Calculations on CdHgAsCl (P3m1) with optB88-vdW yield an average DOS within approximately ±0.2 eV of the Fermi level of 0.170 states/eV per atom and a mean Fermi speed of 3.469 10⁵ m/s.
With PBE+U, we obtain for Eu2RhIn6Pb2 (P4/mmm) a volume of 26.7 Å³/atom.
With rSCAN, we obtain for EuAgBi (P63/mmc) (ε_biax = +2% in the (0001) plane) (remark: doubtful) an average DOS within approximately ±0.2 eV of the Fermi level of 0.568 states/eV per atom and a spin polarization near the Fermi level of 90.76 %.
With ADP (force field), we obtain for hcp zirconium (-3.6% biaxial strain in (0001), no Poisson relaxation) a strain-induced change in total energy of 48.40 meV atom⁻¹ and an average in-plane stress (tensile positive) of -9.101 GPa.
Calculations on HfZrC2 (P4/mmm) (+0.5% strain applied along the [001] axis) with LDA yield a computed bandgap of 0.00 eV.
Calculations on CdHg5S6 (Pm) (ε_biax = -2.25% in the (001) plane) with PBE0 yield a computed minimum direct band gap of 1.213 eV.
Calculations on TaWMo2P4 (Cm) (-2% biaxial strain in the (100) plane) with PBE yield a volume of 14.5 Å³/atom.
With GFN1-xTB (tight binding), we obtain for W4S7Se (P3m1) (at 2 GPa) a harmonic average of the effective mass of holes over crystal directions of 0.669 m₀.